According to LAK, a neutral missing oxygen atom (site 3 of 3) in orthorhombic Ca3MgO4 (Pmmm) (32-atom cell, from the pure elements) (remark: doubtful: it includes the strain energy of another functional's geometry) has a formation enthalpy of 7.09 eV.
At the MACE-MPA-0 (machine-learned potential) level, tetragonal Ir2Si2Sr (P4/nmm) shows a volume of 18.1 Å³ per atom.
At the DFT-PBEsol level, a neutral missing lanthanum atom in tetragonal AgLa2Pt3Sn4 (P-4m2) (30-atom cell) shows a DOS within ~0.4 eV of EF of 0.493 states/eV per atom.
At the DFT-HSE06 level, SrAg2GaGe (I4mm) (remark: doubtful: it includes the strain energy of another functional's geometry) shows a ΔEf of -0.32 eV atom⁻¹.
According to DFT-r2SCAN, the tetragonal BaBiFS2(100) surface (P4/nmm) (8.4 Å film) has an electron affinity of 3.93 eV.
According to PBEsol+SOC, aluminum-site chromium in hexagonal aluminium diboride (AlB2) (P6/mmm) (12.5% Cr) (remark: doubtful) has a cell spin magnetic moment of 1.244 Bohr magnetons and a largest single-site spin moment (m_max) of 1.096 Bohr magnetons.
According to DFT-PBEsol, the (101) surface of Rb4SSe (P4/mmm) (4.5 Å film) has a γ_surf of 0.16 J/m2.
At the DFT-HSE06 level, monoclinic Rb2Se4Sn2Sr (C2/m) shows a min. internuclear distance of 2.628 Å.
According to TM, a sheet of InSbSe3 (remark: doubtful) has an ionization energy of 5.36 eV.
At the DFT-r2SCAN level, tetragonal CuPt5W4 (P4/mmm) shows a DOS within ~0.2 eV of EF of 0.601 states/eV per atom.
At the DFT (LDA) level, the rhombohedral Ag4AlCu3(11-20) surface (R3m) (7.0 Å film) shows a work function Φ of 4.35 eV.
According to r2SCAN+SOC, tetragonal Rh2Ru (I4/mmm) has a ΔEf of 0.00 eV atom⁻¹.
According to MS-B86bl, a neutral Ca vacancy in CaMgIn (Pnma) (24-atom cell) has a DOS within ~0.4 eV of EF of 0.609 states/eV per atom.
According to DFT (LDA), a thin film exposing the (110) face of Ru3Sc4Si (about 9 Å thick (on the ordered crystal's own axes), with Ni for the outermost Ru) has a work function Φ of 4.09 eV.
According to TASK, GaAlSe3 (Cmc21) has a directionally averaged hole effective mass (harmonic mean) of 1.205 m_e.
At the DFT-r2SCAN level, francium-site barium in trigonal F3FrK2 (P-3m1) (1 in 9) (remark: doubtful) shows a cell spin magnetic moment of 0.500 Bohr magnetons and a largest single-site spin moment (m_max) of 0.020 Bohr magnetons.